Computed values

We ran HSE06 on Na4Be4AsP3 (I4mm) (at 6 GPa) and found that its calculated band gap is 2.19 eV.

When Zn3InAlS6 (No. 146) is calculated with PET-OMat-S (machine-learned potential), the volume is 22.2 Å³/atom.

When In3BN2P2 (No. 115) (-0.75% (001) biaxial strain) is calculated with r2SCAN, the strain normal to the (001) plane is 0.721 %.

We ran r²SCAN+D3(BJ) on CaMgAsCl (No. 166) (at p = 3 GPa) and found that its lowest optical phonon at the zone centre (negative if imaginary) is 89.56 cm⁻¹.